| Formula | Symmetry | Method | Mean electron effective mass [m_e] |
|---|---|---|---|
| cesium rubidium manganese chloride (Cs3RbMn2Cl8) | P-3m1 | r²SCAN+U+rVV10 | 0.53 |
| thallium titanium oxide (Tl2TiO3) | Pnma | r²SCAN | 0.43 |
| yttrium bismuth mercury oxide (YBiHgO4) | C2/m | r²SCAN | 1.50 |
| barium silver gallium selenide (Ba7AgGa5Se15) | P31c | r²SCAN+rVV10 | 0.33 |
| C11H18N2O2 | P-1 | r²SCAN+rVV10 | 22.00 |
| mercury zirconium selenide (HgZrSe2) | R-3m | r²SCAN+rVV10 | 0.31 |
| UH2I2Cl2 | C2/m | r²SCAN+rVV10 | 12.00 |
| Sr11Ge4N6 | P4/nbm | r²SCAN | 2.40 |
| C24H30Fe4O14 | P-1 | r²SCAN+rVV10 | 8.40 |
| GeTaF7 | P2_1 | r²SCAN+rVV10 | 9.00 |
| rubidium potassium hydride (Rb5KH6) | C2/m | r²SCAN+rVV10 | 0.50 |
| Sr4MnRe2O12 | R-3m | r²SCAN+U | 2.00 |